Simulation summary

When monoclinic SbAsTe3 in Pm, No. 6 (Pm ordering, 67% unlike pairs) is calculated with DFT-r2SCAN, the density is 5.766 g/cm³ and the mean distance to the nearest neighbour is 2.846 Å. We ran DFT-r2SCAN on cubic BaPbScTiO6 in F-43m, No. 216 and found that its density is 6.649 g/cm³, its mean distance to the nearest neighbour is 2.155 Å, its lattice constant a is 8.107 Å and its mean distance from the Pb site to its 12 nearest neighbours is 2.867 Å.